First-principles data

formula; system; method; remark; result
free-standing (001) slab of polar orthorhombic (Pca21) ZrO2 with 8 cation layers; polar axis ∥ c, H2O coverage of 2 per 27 Å² cell on each face, face signs from as-cut P; r2SCAN on r2SCAN+rVV10 geometries; "not checked against measurements; the film left that phase as it relaxed, and what it became depends on the search"; "slab energy in excess of the bulk crystal and free H2O at 0 K, divided by the total area of both surfaces -0.165 J m⁻²; formation energy relative to monoclinic P21/c bulk and gas-phase H2O at 0 K 15.6 meV per cation"
a free-standing (001) film of 8 cation layers cut from polar orthorhombic (Pca21) Hf0.5Zr0.5O2; polar axis c, Hf and Zr in alternate planes, bare, faces named by its polarization as cut; HSE06 on r2SCAN+rVV10 geometries; "not checked against measurements; the film left that phase as it relaxed, and what it became depends on the search"; "slab energy in excess of the bulk crystal divided by the total area of both surfaces 1.461 J m⁻²; relative energy ΔE referenced to monoclinic P21/c bulk 368.5 meV per cation; vacuum level difference between the polar faces (positive minus negative) -0.16 eV"
a free-standing (111) film of 4 cation layers cut from rhombohedral (R3) HfO2; indexed on a 5.1 × 5.1 × 5.1 Å cell, bare, faces named by its polarization as cut; one-shot HSE06 on r2SCAN+rVV10 orbitals and geometries; "not checked against measurements; the film left that phase as it relaxed, and what it became depends on the search"; "slab energy in excess of the bulk crystal divided by the total area of both surfaces 0.927 J m⁻²; relative energy ΔE referenced to monoclinic P21/c bulk 529.7 meV per cation"